DFT results

Q: What does r²SCAN+rVV10 give for Ti_2 on clean TaC(100) (lowest form found, unreacted with the surface) (remark: this method missed its lab check)?
A: The binding energy per atom against isolated adatoms (positive if bound) is 0.44 eV, the energy to detach one atom as an isolated adatom is 0.87 eV, the energy per atom relative to the bulk metal is 0.87 eV and the binding energy per atom against free atoms (positive if bound) is 4.00 eV.

Task: estimate the r²SCAN+rVV10 result for a 3-atom Ni cluster on the bare α-Al<sub>2</sub>O<sub>3</sub>(0001) surface (lowest form found, unreacted with the surface) (remark: this method missed its lab check; the flat form isn't level).
Answer: binding energy per atom against isolated adatoms (positive if bound) 0.86 eV, energy to detach one atom as an isolated adatom 1.24 eV, energy per atom relative to the bulk metal 1.95 eV and binding energy per atom against free atoms (positive if bound) 2.90 eV

Task: estimate the DFT-PBEsol result for a 6-atom Ir cluster on the β-Si<sub>3</sub>N<sub>4</sub>(10-10) surface with NH<sub>2</sub> and NH groups at 4.5 and 4.5 per nm², respectively (lowest form found, unreacted with the surface) (remark: the same calculation in r2SCAN+rVV10 missed its lab check; an atom lies within the surface; may include a change of the surface itself; rests on an intact structure that is metastable against reacting with the surface).
Answer: binding energy per atom against isolated adatoms (positive if bound) 2.15 eV and energy to detach one atom as an isolated adatom 3.29 eV

Task: estimate the DFT-PBEsol result for Au_2 adsorbed on a 2D h-BN monolayer (lowest form found, unreacted with the surface) (remark: the same calculation in r2SCAN+rVV10 missed its lab check; a cluster changed between flat and heaped in this method).
Answer: binding energy per atom against isolated adatoms (positive if bound) 1.41 eV, energy to detach one atom as an isolated adatom 2.82 eV, energy per atom relative to the bulk metal 1.92 eV and binding energy per atom against free atoms (positive if bound) 1.82 eV

Q: What does rev-vdW-DF2 give for Bi5 cluster adsorbed on graphene (lowest form found, unreacted with the surface) (remark: the same calculation in r2SCAN+rVV10 missed its lab check)?
A: The binding energy per atom against isolated adatoms (positive if bound) is 2.03 eV, the energy to detach one atom as an isolated adatom is 1.46 eV, the binding energy per atom against free atoms (positive if bound) is 2.22 eV and the energy to split into adsorbed clusters of 3 and 2 atoms is 2.12 eV.

Task: estimate the DFT-PBEsol result for a 5-atom copper cluster adsorbed on θ-TaN(0001) whose next N sites are all filled by NH (lowest form found, unreacted with the surface) (remark: the same calculation in r2SCAN+rVV10 missed its lab check; an idealized termination).
Answer: binding energy per atom against isolated adatoms (positive if bound) 0.44 eV, energy to detach one atom as an isolated adatom 0.68 eV, energy per atom relative to the bulk metal 1.62 eV, binding energy per atom against free atoms (positive if bound) 2.46 eV and energy to split into adsorbed clusters of 3 and 2 atoms 1.21 eV

Q: What does DFT-PBEsol give for In_2 cluster on Si(111):H with each top-layer Si atom bonded to one H (lowest form found, unreacted with the surface) (remark: the same calculation in r2SCAN+rVV10 missed its lab check; rests on an intact structure that is metastable against reacting with the surface)?
A: The binding energy per atom against isolated adatoms (positive if bound) is 0.13 eV, the energy to detach one atom as an isolated adatom is 0.26 eV and the binding energy per atom against free atoms (positive if bound) is 1.22 eV.

Task: estimate the RPBE result for a cluster of 4 Cu atoms on the clean Ti termination of TiN(111) (lowest form found, unreacted with the surface) (remark: the same calculation in r2SCAN+rVV10 missed its lab check; the program warned about an electronic state; the slab's magnetism may be an artefact).
Answer: binding energy per atom against isolated adatoms (positive if bound) 0.14 eV, energy to detach one atom as an isolated adatom 0.19 eV, energy per atom relative to the bulk metal -0.20 eV, binding energy per atom against free atoms (positive if bound) 3.24 eV and energy to split into adsorbed clusters of 2 and 2 atoms 0.27 eV